Crystal	Symmetry	Case	Method	Remark	E<sub>form</sub> [eV]
Mg<sub>2</sub>CdZnTe<sub>4</sub>	R3m	neutral Te monovacancy (next to 1 Cd and 3 Zn), 32-atom cell, from the pure elements	AM05	doubtful: it includes the strain energy of another functional's geometry	2.71
Rb<sub>2</sub>AgCrCl<sub>6</sub>	Fm-3m	neutral Rb-on-Ag antisite, 40-atom cell, from the pure elements	PET-OMat-S (machine-learned potential)	-	-2.29
In<sub>3</sub>Ga<sub>3</sub>P<sub>4</sub>Sb<sub>2</sub>	P1	neutral Ga monovacancy (next to 1 In, 1 P and 2 Sb), 36-atom cell, from the pure elements	r²SCAN	-	2.19
MgPb3Sn2Te6	P-1	neutral Te vacancy (next to 2 Mg, 3 Pb and 1 Sn), 36-atom cell, from the pure elements	optB86b-vdW	doubtful: it includes the strain energy of another functional's geometry	2.28